{"formula": "oxygen vacancy in amorphous In–Sn–Zn–O (In:Sn:Zn = 3:1:2)", "xc": "HISS", "remark": "a learned potential made the glass; not checked against measurements; some of its traps are shallow in r2SCAN, and may ionise in a larger cell; leaves out sites that trap nothing; at some sites another trap is over 1 eV lower", "standard deviation over sites of the transition level (+2/0) [eV]": 0.28, "standard deviation over sites of the transition level (+2/0, after any downhill hop at each charge) [eV]": 0.31, "standard deviation over sites of the transition level (+2/0, with both charges kept at one site) [eV]": 0.26}
{"formula": "an O vacancy in amorphous In-Sn oxide (In:Sn = 9:1)", "xc": "DD-PBE0", "remark": "a learned potential made the glass; not checked against measurements; some of its traps are shallow in r2SCAN, and may ionise in a larger cell; leaves out sites that trap nothing; at some sites another trap is over 1 eV lower", "standard deviation over sites of the transition level (+2/0) [eV]": 0.49, "standard deviation over sites of the transition level (+2/0, after any downhill hop at each charge) [eV]": 0.44, "standard deviation over sites of the transition level (+2/0, with both charges kept at one site) [eV]": 0.45}
{"formula": "V_O filled by one H in amorphous In-Hf-O, In:Hf = 5:1", "xc": "hybrid DFT (HSE06)", "remark": "a learned potential made the glass; not checked against measurements; the RPA puts such levels lower in energy; leaves out sites that trap nothing; some of its traps are shallow in r2SCAN, and may ionise in a larger cell", "standard deviation over sites of the transition level (+1/-1) [eV]": 0.24, "standard deviation over sites of the transition level (+1/-1, after any downhill hop at each charge) [eV]": 0.38}
{"formula": "V_O filled by one H in amorphous In-Sn-O, In:Sn = 1:1", "xc": "HISS", "remark": "a learned potential made the glass; not checked against measurements; some of its traps are shallow in r2SCAN, and may ionise in a larger cell; leaves out sites that trap nothing; at some sites another trap is over 1 eV lower", "standard deviation over sites of the transition level (+1/-1) [eV]": 0.55, "standard deviation over sites of the transition level (+1/-1, after any downhill hop at each charge) [eV]": 0.46}
{"formula": "interstitial H in amorphous In-Ga-Sn-Zn oxide (In:Ga:Sn:Zn = 2:1:1:2)", "xc": "HSE06 (relaxed in HSE06)", "remark": "a learned potential made the glass; not checked against measurements; the RPA puts such levels lower in energy; some of its traps are shallow in r2SCAN, and may ionise in a larger cell", "standard deviation over sites of the transition level (+1/-1) [eV]": 0.22, "standard deviation over sites of the transition level (+1/-1, after any downhill hop at each charge) [eV]": 0.23}
{"formula": "one H atom captured in an O vacancy in a-InWZnO_x (In:W:Zn = 3:1:2)", "xc": "hybrid DFT (HSE06)", "remark": "a learned potential made the glass; not checked against measurements; the RPA puts such levels lower in energy; single trapped electrons weren't searched, and may be lower in hybrids; at some sites another trap is over 1 eV lower", "standard deviation over sites of the transition level (+1/-1) [eV]": 0.31, "standard deviation over sites of the transition level (+1/-1, after any downhill hop at each charge) [eV]": 0.33}
{"formula": "an O vacancy holding one H in amorphous In2O3 (in cells of 150 atoms)", "xc": "hybrid DFT (HSE06)", "remark": "a learned potential made the glass; not checked against measurements; the RPA puts such levels lower in energy; leaves out sites that trap nothing; some of its traps are shallow in r2SCAN, and may ionise in a larger cell", "standard deviation over sites of the transition level (+1/-1) [eV]": 0.49, "standard deviation over sites of the transition level (+1/-1, after any downhill hop at each charge) [eV]": 0.39}
{"formula": "a-In-Si-Zn-O (In:Si:Zn = 3:1:2) containing an H_i defect", "xc": "HISS", "remark": "a learned potential made the glass; not checked against measurements; some of its traps are shallow in r2SCAN, and may ionise in a larger cell", "standard deviation over sites of the transition level (+1/-1) [eV]": 0.29, "standard deviation over sites of the transition level (+1/-1, after any downhill hop at each charge) [eV]": 0.29}
{"formula": "V_O filled by one H in amorphous In-Al-O, In:Al = 2:1", "xc": "HSE06 (relaxed in HSE06)", "remark": "a learned potential made the glass; not checked against measurements; the RPA puts such levels lower in energy; some of its traps are shallow in r2SCAN, and may ionise in a larger cell; at some sites another trap is over 1 eV lower", "standard deviation over sites of the transition level (+1/-1) [eV]": 0.37, "standard deviation over sites of the transition level (+1/-1, after any downhill hop at each charge) [eV]": 0.36}
{"formula": "a-In-Ga-Zn-O (In:Ga:Zn = 10:1:1) containing an O_i defect", "xc": "hybrid DFT (HSE06)", "remark": "a learned potential made the glass; not checked against measurements, and a related check on crystals missed", "standard deviation over sites of the transition level (0/-2) [eV]": 0.19}